Computed values

HSE06+SOC run on CuAu-type copper indium diselenide, p-type conduction finished: Seebeck coefficient at 300 K (doping 1e+18 per cm³) = 490 μV/K, Seebeck coefficient at 300 K (doping 1e+19 per cm³) = 296 μV/K, Seebeck coefficient at 300 K (doping 1e+20 per cm³) = 128 μV/K, Seebeck coefficient at 300 K (doping 1e+21 per cm³) = 54 μV/K